DFT results

With r2SCAN, we obtain for near-interface regular Si-Si bond in Si₄O₅N₂ on Si(001) (1.0 Å into the Si from interface 1, total charge +1, reaction: among the atoms of Si-H-Si, a step that breaks Si-H and Si-H and forms Si-Si and O-H) (remark: one path at one site in one model; a more direct path may be much lower; not checked against measurements) a forward reaction barrier of 1.96 eV.

With r2SCAN+rVV10, we obtain for the reaction C6H6 → C6H5* + H* (by C-H scission, with the H going to the surface's N) on bare TiN(100) (1.16 nm² cell) (remark: its electronic state is in doubt) a H-N distance of the bond formed in the reaction, in the product geometry of 1.04 Å.

With r2SCAN, we obtain for Pb dopant on the Si lattice site at the positive (interstitial) Frank partial in silicon (space group Fd3̄m) (Burgers vector 1/3⟨111⟩, line along ⟨110⟩, fault plane (111), core structure: 5/7 ring, with every atom fourfold, one defect per 15.4 Å of line) a d_min(Pb–X) in bulk, X = any neighboring atom, charge state 0 of 2.58 Å, a Löwdin charge of Pb in the bulk, charge state 0 of 0.08 e and a defect-induced volume change upon relaxation in the bulk, charge 0 of 14.3 Å³.

Calculations on an antiparallel bilayer of SnSe2 on GaSe midway between AbbA BaC and AbbA CbA stacking (sites lettered from the bottom, anions in capitals, strained to a common lattice) with r2SCAN+rVV10 (remark: not checked against measurements) yield an energy with respect to the AbbA BaC stacking configuration of 13.82 meV per unit cell, a vertical distance between the nearest atomic planes of adjacent layers of 3.349 Å and an electrostatic potential jump from the vacuum below to the vacuum above of -49.2 mV.

With RPBE//r2SCAN+rVV10, we obtain for the etch step *AlCl + *O + HF(g) + H2O(g) → *AlCl-F + *O-H + H2O(g) (HF splitting its H-F bond over AlCl and O, with H2O as the proton's relay) on chlorinated α-Al₂O₃(0001) (terminal Cl: 5.1 nm⁻², bridging OH: 5.1 nm⁻²) (1.37 nm² cell) (remark: not checked against measurements; a barrierless path may exist; a higher saddle may lie on the way; the saddle covers only a later part of the step; the saddle covers only part of the step) a reverse activation energy relative to the adsorbed products of 0.54 eV.

Calculations on an O atom (bonded to 1 Si at 1.63 Å and 1 Ti at 1.89 Å with an angle of 103°; 3.0 Å from the defect's centre; 2.1 Å into the amorphous SiO2 from the electrode's outer plane) at C on O's site (2.7 Å into the amorphous SiO2 from the electrode's outer plane) in a stack of amorphous SiO2 between TiN(001) electrodes with 1.7 more O per nm² with LAK ΔSCF on r2SCAN geometries (remark: atoms' shifts narrowly missed their lab check; one small model of the interface; atoms move off their sites) yield an O 1s core-level shift relative to the same atom in the defect-free structure of -2.35 eV.

Calculations on a layer of atomic F on the Al/Sc-terminated Al3Sc(111) surface (4.6 F atoms/nm²) with rev-vdW-DF2 (remark: this method missed its lab check on pure metals) yield a mean adsorption energy per F atom (F taken from gaseous HF minus ½ H2, negative if exothermic) of -1.80 eV.

With CCSD(T)//ωB97X-D3(BJ), we obtain for the gas-phase dissociative electron attachment e⁻ + GaMe2(NCO) → GaMe2⁻ + NCO (remark: not checked against measurements) a thermodynamic threshold energy at 0 K of 3.73 eV.

With r2SCAN, we obtain for iridium at an interstitial site in m-hafnium dioxide (charge +3) (remark: such values missed their lab check) an initial-state O 1s core-level binding energy shift relative to the pristine crystal, averaged over 2 atoms at 2.0 Å from the defect center (lower value of 2 inequivalent site types at that distance) of 1.52 eV, an O 1s BE(defective) − BE(pristine), initial state only, 2-atom mean for the higher-valued of 2 kinds of site at 2.0 Å from the defect centre of 1.70 eV, an initial-state O 1s core-level shift (CLS) in binding energy vs. pristine bulk, mean over 2 atoms 2.2 Å from the defect centre of 1.36 eV, an initial-state O 1s core-level shift (CLS) in binding energy vs. pristine bulk, mean over 2 atoms 3.1 Å from the defect centre of 0.48 eV, a ΔEB(O 1s) w.r.t. perfect bulk (initial-state approx., 1 atom, 3.4 Å from defect center) of 0.47 eV and an initial-state O 1s core-level shift (CLS) in binding energy vs. pristine bulk, mean over 2 atoms 4.1 Å from the defect centre of 0.87 eV.

With HISS, we obtain for V_O–N complex near the a-Al₂O₃/a-InGaZnO₄ interface (6.4 Å into the amorphous InGaZnO4 from interface 1) (remark: one site in one model; includes a wider rearrangement of the stack; the same calculation in HSE06 missed its lab check) an E(+3/+2) − EV, with EV of amorphous InGaZnO₄ of 2.51 eV.

With HSE06 (relaxed in HSE06), we obtain for oxygen interstitial in a-InGaZnO₄ (at a site where it rests at charge 0 as a peroxide ion, with O bonded to Ga at 2.00 Å, Zn at 2.28 Å, and O bonded to Ga at 1.93 Å, Zn at 2.14 Å, In at 2.43 Å) (remark: a learned potential made the glass; not checked against measurements, and a related check on crystals missed; one site in one model; includes a lasting rearrangement of the glass) an E(0/-2) - E_VBM of 1.56 eV.

With r2SCAN+rVV10 on r2SCAN geometries, we obtain for an interstitial Al atom in a-SiOₓ (x = 1.5) (charge 0, mean over cells' lowest sites) (remark: not checked against measurements; the glass is a bond-switching model) a solution energy referenced to bulk Al of 1.26 eV and a solution energy relative to a free Al atom of -2.48 eV.

With r2SCAN on r2SCAN+rVV10 geometries, we obtain for a C atom (in C5H5; bonded to H and 2 C, and to Ru of the surface; C-C 1.42 to 1.46 Å, C-surface Ru 2.40 Å; one of 2 alike) of the adsorbed product of the step RuCp2 → Ru(C5H5)* + C5H5* on Ru(0001) with one hcp-bound O atom per four top-layer Ru atoms (2×2 periodicity) (coverage 0.99 per nm²) (remark: the product may have lower forms) a Q_Bader of C (ground state) of -0.16 e, a Bader charge of C with the core hole (hole charge included) of -1.21 e and a ΔN_Bader of the adsorbate (core-hole state minus ground state, overestimates charge transfer) of 0.83.

Calculations on copper substituting for silicon in zinc-blende SiGe (an ordered alloy, charge 0, spin 1/2, about Cs symmetry, nucleus: Ge with 4 Si at 2.40 to 2.41 Å, 3.95 Å from the atom with the most spin) with HSE06 (remark: not the lowest state that a search found; not HSE06's ground state; probably depends on the cell's size; a mean over unlike nuclei or directions; sensitive to the k-mesh; rough, as it's sensitive to the k-mesh; the isotropic part lacks core polarization) yield a ⁷³Ge Fermi contact hyperfine interaction of -6.00 MHz and an anisotropic ⁷³Ge hyperfine coupling constant b (A∥ = a + 2b) of -2.08 MHz.

With r2SCAN on r2SCAN+rVV10 geometries, we obtain for a Ru atom (in O4Ru; bonded to 4 O, and to 2 Mo of the surface) of reacted RuO4 (split into O3Ru (on Mo) and O (on Mo)) on Mo(110)-(2×1)-O (θ = 1/2, 3-fold hollow sites) (coverage 0.89 per nm²) (remark: other products may be lower) a Q_Bader of Ru (ground state) of 1.21 e, a Bader charge of Ru with the core hole (hole charge included) of 0.85 e and a ΔN_Bader of the adsorbate (core-hole state minus ground state, overestimates charge transfer) of 1.12.

Calculations on W₂As₃ (space group C2/m) (r2SCAN structure, axes b < c < a) with LAK + Boltzmann transport with a constant mean free path (remark: not checked against measurements) yield a transverse orbital magnetoresistance Δρ/ρ at Bλ = 100 T nm (averaged over three axes) of 2.1 %, a transverse orbital magnetoresistance Δρ/ρ at Bλ = 1000 T nm (averaged over three axes) of 71 %, an orbital contribution to the longitudinal magnetoresistance at Bλ = 100 T nm, averaged over x, y and z of 1.2 % and an orbital contribution to the longitudinal magnetoresistance at Bλ = 1000 T nm, averaged over x, y and z of 30 %.

Calculations on a Zn atom (bonded to 5 O; 3.58 Å from the defect) at an O vacancy (charge 0; the missing O was bonded to 4 In; nearest metals In at 1.9 Å, In at 2.1 Å, In at 2.2 Å, In at 2.4 Å and Zn at 3.5 Å) in a-In-Zn-O (cation ratio In:Zn = 1:1) with HSE06 on r2SCAN geometries (remark: such values missed their lab check; a learned potential made the glass; it may ionize in a larger cell) yield a QCC C_Q for Zn-67 of -12.2 MHz.

With r2SCAN, we obtain for a Ga atom (bonded to 4 O; 3.01 Å from the defect) at an O vacancy holding two H (charge 0; as two H on metals; the missing O was bonded to 2 Ga and 1 Zn; nearest metals Ga at 1.9 Å, Ga at 2.0 Å, Zn at 2.2 Å, Ga at 3.1 Å and Ga at 3.2 Å) in amorphous oxide with a metal composition of In:Ga:Zn = 1:3:2 (remark: such values missed their lab check; a learned potential made the glass) a C_Q (e²qQ/h) of ⁷¹Ga of -18.4 MHz and an asymmetry parameter η of the electric field gradient tensor of 0.13.

With transition-state theory on rev-vdW-DF2//r2SCAN+rVV10, we obtain for methoxo(methyl)bis(methylcyclopentadienyl)hafnium adsorbed on a full inhibitor layer of butylphosphonic acid (bound by BuPO3H2 + OH* → PC4H10O3* + H2O; 3.4 per nm²), less one molecule per cell, on amorphous SiO₂ surface bearing 4.1 OH groups per nm² (1.45 nm² cell) (remark: not checked against measurements; a better pose may have been missed; one patch of a glass that a learned potential made; the slab has a lower form; with estimated vibrations) a molecular desorption activation energy from the local Arrhenius slope at 250 °C of 0.73 eV, a base-10 logarithm of the rate constant for desorption of the intact molecule in s⁻¹ at 150 °C of 10.1, a base-10 logarithm of the rate constant for desorption of the intact molecule in s⁻¹ at 250 °C of 11.8 and a base-10 logarithm of the rate constant for desorption of the intact molecule in s⁻¹ at 350 °C of 12.9.

Calculations on gaseous ZnCpMe (name: (cyclopentadienyl)(methyl)zinc) with ωB97M-V//ωB97X-D3(BJ) yield a C 2p character of the vertically ionized orbital of 95 % and a √⟨r²⟩ of the orbital emptied upon vertical ionization of 1.7 Å.

With ωB97X-D3(BJ), we obtain for gaseous BMeI2⁺ (doublet, rearranged, cation of: diiodo(methyl)borane) a B–C distance of 1.523 Å and a B-I distance (min.) of 2.123 Å.

Calculations on chromium substituting for indium in c-indium sesquioxide (on the In site with 6 O neighbours at a mean 2.19 Å, net spin 1 μB at charge +2 and 2 μB at charge +1) with HSE06 + one-dimensional multiphonon theory (remark: other routes probably dominate; depends on where the coupling is taken; such values missed their lab check badly, and real capture can be far faster) yield an electron capture cross section by direct multiphonon emission at 300 K for the defect in charge state +2 of 1.1e-17 cm², an electron capture cross section by direct multiphonon emission at 150 K for the defect in charge state +2 of 9.6e-18 cm², an electron capture cross section by direct multiphonon emission at 450 K for the defect in charge state +2 of 1.3e-17 cm², a Cn (300 K, direct multiphonon capture, defect charge q = +2 before capture) of 2.7e-10 cm³/s and an Eσ for electron capture near 300 K, initial charge state q = +2 of 0.01 eV.

With transition-state theory on optB88-vdW//r2SCAN+rVV10, we obtain for the reaction O-H* + Ru(tmm)(CO)3 → O-Ru(CO)3(tmm·H)* (Ru(tmm)(CO)3 = tricarbonyl(trimethylenemethane)ruthenium) at a full inhibitor layer of 3-hexyne (bound by hexyne + H* → C6H11*; 2.8 per nm²), less one molecule per cell, on Cu₂O(100) with 5.6 bridging OH/nm² (model of native copper oxide) (1.43 nm² cell, gas at 10 Pa) (remark: not checked against measurements; with estimated vibrations) an Arrhenius activation energy referenced to the adsorbed state at 250 °C of 1.62 eV, a log10(k/s⁻¹) from the adsorbed state at 250 °C of -2.7, a log10 of the backward rate constant (s⁻¹) at 250 °C of 6.2 and a log10 of the site-normalised forward rate (s⁻¹) at 250 °C, reverse step neglected of -7.5.

Calculations on loss of one F atom from adsorbed SiHF₂ to the surface, forming SiHF* and F*, on Si-terminated WSi₂(112) in the tetragonal phase with r2SCAN+rVV10//rev-vdW-DF2 (remark: the same calculation in rev-vdW-DF2 missed its lab check; the surface itself rearranges; no saddle, as the path falls straight to the products) yield a maximum energy along the proposed reaction path, relative to the adsorbed reactant of 0.21 eV.